compound	case	theory	remark	core-level O 1s binding energy (from the vacuum level of the adsorbate-free surface, calibrated to one measured line) [eV]	core-level O 1s binding-energy shift (relative to the substrate's own line) [eV]
a-HfO₂ (6.7 OH/nm²)	O atom (bonded to C; one of 2 alike) of intact adsorbed Co(CO)3(NO), coverage 0.84 per nm²	HSE06 ΔSCF on r2SCAN+rVV10 geometries	its lab check passed, but had no case like this; one small patch, and a learned potential made the glass; less sure, as electrons probably drifted into a level that the hole pulls down	539.26	4.91